As2 Ba4 Pd1 (space group R-3m) | r2SCAN+rVV10 | formation enthalpy -0.98 eV per atom